Simulation summary

When the NV center (N_{C}–V_{C}) in diamond (C) (charge -2, spin 1/2, about Cs symmetry, nucleus: C with 4 C at 1.53 to 1.55 Å, 2.45 Å from the atom with the most spin, mean of 2 alike, the lower in isotropic coupling's size of 2 such) is calculated with HSE06, the A_iso(¹³C) is 21.0 MHz, the ¹³C anisotropic hyperfine parameter b (A∥ = a + 2b) is 2.56 MHz, the ∫(ρ↑ − ρ↓) dV over the atom's Voronoi cell is 0.020 electrons, the site-projected net spin of s character (PAW sphere) is 0.003 electrons and the PAW-sphere p spin population of the atom is 0.013 electrons.

When a phosphorus–vacancy defect pair (P_{C}–V_{C}) in 4H-SiC (space group P63mc) (4H polytype, charge 0, spin 1/2, on the hexagonal site of C and the quasi-cubic site of C, about Cs symmetry, nucleus: C with 4 Si at 1.87 to 1.95 Å, 3.58 Å from the atom with the most spin, mean of 2 alike) is calculated with PBEsol on HSE06 geometries (remark: this charge is never the stable one), the A_iso(¹³C) is 20.5 MHz, the ¹³C anisotropic hyperfine parameter b (A∥ = a + 2b) is 3.14 MHz and the ∫(ρ↑ − ρ↓) dV over the atom's Voronoi cell is 0.032 electrons.